Computed values

O vacancy near the interface of m-ZrO2(001) on a-SiO2, distance to interface 1 = 0.6 Å, in a-SiO2, nearest neighbors 1 × Si, 1 × Zr | TASK (remark: one site in one model; a metastable level in HSE06; the same calculation in HSE06 missed its lab check) | (+2/+1) charge transition level above the VBM of monoclinic ZrO2 4.17 eV | (+1/0) charge transition level above the VBM of monoclinic ZrO2 3.27 eV